First-principles data

* tetragonal Al$_{3}$Co$_{3}$WTi (#115), neutral vacancy on the Co sublattice (VCo) (next to 4 Al, 4 Co and 4 W), 32-atom cell, μ$_{i}$ = μ$_{i}$(pure element): DFT (r2SCAN) ΔE$_{f}$ 2.12 eV
* 2H-molybdenum ditelluride (#194), Al-for-Mo substitution (AlMo), 1 of 8 replaced: r²SCAN+rVV10 (remark: doubtful: the moment doesn't fit the electron count, so bands are partly filled on this k-mesh) computed gap between the highest occupied and lowest unoccupied levels 0.000 eV
* pyrite-type GeN2 (Pa-3): rev-vdW-DF2 E$_{f}$ 0.11 eV/atom
* orthorhombic Ga$_{2}$In$_{2}$As$_{3}$Sb (#25), Zn-for-Ga substitution (ZnGa) (next to 4 As), 1 of 8 replaced: hybrid DFT (HSE06) computed maximum gap around the Fermi energy 0.403 eV, computed gap between the highest occupied and lowest unoccupied levels 0.000 eV
* orthorhombic RhW (#51), (100) surface, t$_{film}$ = 8.8 Å: DFT (r2SCAN) electronic DOS in a window of about ±0.2 eV centered on the Fermi energy 0.799 states/eV per atom
* chalcopyrite magnesium silicon phosphide, Ru-for-Mg substitution (RuMg), 1 of 10 replaced: WC (remark: doubtful: it includes the strain energy of another functional's geometry) substitution energy E$_{sub}$ 2.27 eV
* tetragonal AlZn$_{4}$Sc$_{5}$ (#123): r²SCAN+rVV10 electronic DOS in a window of about ±0.2 eV centered on the Fermi energy 0.696 states/eV per atom
* BeZn3Se2S2 (Cmm2): DD-RSH-CAM computed energy band gap 3.74 eV